Simulation summary

| formula | space group | functional | result |
|---|---|---|---|
| NaGdS2 | R-3m, rhombohedral | r2SCAN meta-GGA | number of electrons in occupied 5d states per Gd atom 1.8; number of electrons in occupied 4f states per Gd atom 7.1; occupied Gd 4f band center relative to the valence band maximum -3.75 eV; number of electrons in occupied 3p states per S atom 4.9; occupied S 3p band center relative to the valence band maximum -1.42 eV |
| TlLaMgBr6 | P-31c, trigonal | r2SCAN+rVV10 | number of electrons in occupied 6s states per Tl atom 2.0; occupied Tl 6s band center relative to the valence band maximum -3.28 eV; number of electrons in occupied 6p states per Tl atom 0.8; number of electrons in occupied 5d states per La atom 1.6; number of electrons in occupied 4f states per La atom 0.2; occupied La 4f band center relative to the valence band maximum -1.32 eV |